formula  space group  system  theory  remark  highest optical phonon frequency at Γ [1/cm]
Rb2PdS2  Immm, orthorhombic  ε = +1% along [100], all other strain components zero  PBEsol  without LO-TO splitting  316
Cl3F  Cmc21, orthorhombic  -  HSE06+D3  without LO-TO splitting  719
Pb4CGe3  P-4m2, tetragonal  biaxially strained by -1.5% in the (001) plane  rev-vdW-DF2  without LO-TO splitting  366
ordered Cs0.5K0.5Br  Fm-3m, cubic  -  PBEsol  without LO-TO splitting  80